First-principles data

compound, system, theory, remark, electron Schottky barrier height with polarization pointing away from the interface [eV], electron barrier Φe at the interface with positive bound polarization charge [eV], p-type SBH (polarization away from the interface) [eV], φBp at the interface where P points from the film into the electrode [eV]
short-circuited W(110)/Hf0.5Zr0.5O2(001)/W(110) capacitor with a polar Pca2_1 film, "8 cation planes thick, ordered alloy, bcc W strained to fit the film, abrupt single-domain model, polarization counted from cubic fluorite, with W in place of all the outermost cations and 1 O added for each outermost cation at its top interface, polarized toward the top interface", PBEsol with a finer k-mesh on r2SCAN+rVV10 geometries, the same calculation in HSE06 missed its lab check, 1.33, 1.14, 2.71, 2.90
a shorted capacitor of tetragonal (P4mm) PbTiO3 (001) between Ir(001) electrodes, "17 cation planes thick, ending in PbO, fcc Ir strained to fit the film, abrupt single-domain model", HSE06 band edges on the r2SCAN+rVV10 line-up, this method missed its lab check, 1.29, 1.49, 1.67, 1.46
a shorted capacitor of wurtzite ZnO (0001) between O-ended RuO2(101) electrodes, "8 cation planes thick, rutile RuO2 strained to fit the film, abrupt single-domain model", HSE06 band edges on the r2SCAN+rVV10 line-up, "this method missed its lab check; carriers spilled into the film in r2SCAN+rVV10, so barriers and fields reflect a pinned band edge, not the interface", 1.42, 0.12, 1.14, 2.45
"MFM capacitor at V = 0 (film: Pca21 Hf0.5Zr0.5O2 (001), both electrodes: TiN (111) with Ti termination)", "8 cation planes across the film, ordered alloy, misfit taken up by straining the rock-salt TiN, abrupt single-domain approximation, P measured from cubic fluorite, 1/2 O inserted per terminal cation at the top interface, upward polarization", PBEsol on r2SCAN+rVV10 geometries, the same calculation in HSE06 missed its lab check, 0.74, 0.39, 3.31, 3.66